* bare Cu(111), surface Cu atom (bonded to 9 Cu, and to Si of the adsorbate; level with the adsorbate-free surface's top heavy atom; Cu-Cu 2.49 to 2.54 Å, Cu-adsorbate Si 2.83 Å) beside intact adsorbed SiF2, coverage 1.14 per nm²: r2SCAN ΔSCF on r2SCAN+rVV10 geometries (remark: its lab check passed, but had no case like this) Cu 2p3/2 binding energy (referenced to the Fermi level, calibrated to one measured line) 932.59 eV, Cu 2p3/2 BE shift from the substrate signal -0.21 eV, initial-state term of ΔE_B(Cu 2p3/2) relative to the substrate line -0.35 eV, final-state term of ΔE_B(Cu 2p3/2) relative to the substrate peak 0.14 eV
* clean (111) surface of Cu2O, surface Cu atom (bonded to O, and to Cl of the adsorbate; 0.6 Å below the adsorbate-free surface's top heavy atom) beside reacted SiHCl3 (split into Cl2HSi (on Cu and O) and Cl (on Cu)), adsorbate coverage of 0.81 per nm²: r2SCAN ΔSCF on r2SCAN+rVV10 geometries (remark: its lab check passed, but had no case like this; another termination may be more stable; the surface is metastable, as it has a lower form; includes a rearrangement of the slab; its calibration, in a metal, may not carry over; other products may be lower; less sure for a transition metal in a compound) Cu 2p3/2 BE (vs. E_vac of the adsorbate-free surface, one-point calibration to experiment) 937.75 eV